Calculated properties

SG4 predicts that a neutral molybdenum monovacancy (V_Mo) (site 3 of 3) in triclinic TaMo3Se6Te2 (P1) (pure-element reservoirs, 24-atom supercell) (remark: doubtful: it includes the strain energy of another functional's geometry) has a formation enthalpy of 4.30 eV.